First-principles data

GeSi5N8 in Pm, +1% uniaxial strain along [100] / GGA-PBE / m$_e$*: 0.46 m_0
tetragonal GeSe$_2$ (germanium diselenide) in I-42d, no. 122 / RPBE (remark: doubtful) / m$_e$*: 0.90 m_0
Ga2PAs in P3m1, +3% biaxial strain in the (0001) plane / GLLB-SC / m$_e$*: 0.13 m_0
orthorhombic Pb$_2$TiHfO$_6$ in Amm2, no. 38, at 3 GPa / GGA-PBE (remark: doubtful) / m$_e$*: 1.01 m_0